DFT results

Within DFT-r2SCAN, cubic CaHf3N4 [Pm-3m] is found to have a formation energy of -1.8 eV/atom.
Within DFT-PBEsol, Be7B [Fm-3m] is found to have a formation energy of 0.2 eV/atom.
Within DFT-r2SCAN, tetragonal TiNi4Be8 [I4/mmm] is found to have a formation energy of -0.3 eV/atom.
Within DFT-r2SCAN, Y3MgC [Pm-3m] is found to have a formation energy of -0.3 eV/atom.
SrCaAlGeO6 [F-43m] was studied in r²SCAN+rVV10, where its formation energy equals -2.7 eV/atom.
hexagonal Pr23Os7Tl4 [P6_3mc] was studied in DFT-PBEsol, where its formation energy equals -0.1 eV/atom.
Within DFT-r2SCAN, orthorhombic Be3SiAs2Te2 [Cmm2] is found to have a formation energy of -0.3 eV/atom.
Within r²SCAN+rVV10, orthorhombic CsPrZnSeS2 [Pnma] is found to have a formation energy of -1.7 eV/atom.
Within HSE06+D3, In2GaSiSe3 [P-3m1] is found to have a formation energy of -0.5 eV/atom.
Within DFT-r2SCAN, monoclinic Na2MgNb4O8 [P2/m] is found to have a formation energy of -2.6 eV/atom.
Within DFT-r2SCAN, In5ZrO6(OH)6 [P1] is found to have a formation energy of -1.7 eV/atom.
Ti2CO [R-3m] was studied in DFT-r2SCAN, where its formation energy equals -2.0 eV/atom.
monoclinic Ir2Si3 [P2_1/m] was studied in DFT-r2SCAN, where its formation energy equals -0.6 eV/atom.
orthorhombic Mg6TaO8 [Cmme] was studied in DFT-r2SCAN, where its formation energy equals -2.9 eV/atom.
Within r²SCAN+U+rVV10, monoclinic CuNi4O5 [C2/m] is found to have a formation energy of -1.1 eV/atom.
tetragonal Nb7Bi [P4/nmm] was studied in DFT-r2SCAN, where its formation energy equals 0.0 eV/atom.
orthorhombic Cs7RbSn4Br6Cl18 [Cmm2] was studied in DFT-r2SCAN, where its formation energy equals -1.7 eV/atom.
Within DFT-r2SCAN, orthorhombic Ta2C [Pnnm] is found to have a formation energy of -0.6 eV/atom. Experiment gives Ta2C (P-3m1) a formation enthalpy of -47.2 kcal/mol (298 K).
Within DFT-r2SCAN, Hf4Te3Se5 [Pm] is found to have a formation energy of -1.4 eV/atom.
mitrofanovite Pt3Te4 was studied in vdW-DF-cx, where its formation energy equals -0.4 eV/atom.
Within DFT (LDA), khatyrkite (CuAl2) is found to have a formation energy of -0.2 eV/atom. Measurements on CuAl2 (I4/mcm) find a formation enthalpy of -9.75 kcal/mol, or -0.141 eV/atom (298 K).
trigonal KZnGa3P4 [P3m1] was studied in DFT-PBEsol, where its formation energy equals -0.4 eV/atom.
Within HSEsol, orthorhombic MgTe3 [Cmcm] is found to have a formation energy of -0.3 eV/atom.
Within DFT-HSE06, Pt2SnO6 [C2/m] is found to have a formation energy of -0.9 eV/atom.
monoclinic Nb5O8F7 [C2/m] was studied in r²SCAN+rVV10, where its formation energy equals -3.1 eV/atom.
Within DFT-r2SCAN, LiDy2NbO6 [R3] is found to have a formation energy of -3.3 eV/atom.
orthorhombic CsCdSbTe3 [Cmcm] was studied in DFT-r2SCAN, where its formation energy equals -0.6 eV/atom.
tetragonal Cs2PbGe [P-42c] was studied in r²SCANh, where its formation energy equals -0.4 eV/atom.
antifluorite Rh2As was studied in DFT-r2SCAN, where its formation energy equals -0.5 eV/atom.
Within r²SCAN+rVV10, orthorhombic TaNbTe6 [Amm2] is found to have a formation energy of -0.4 eV/atom.
tetragonal Zr8N7 [P4/mmm] was studied in DFT-r2SCAN, where its formation energy equals -1.8 eV/atom.
Within r²SCAN+D4, AlZrTe3 [R3m] is found to have a formation energy of -0.7 eV/atom.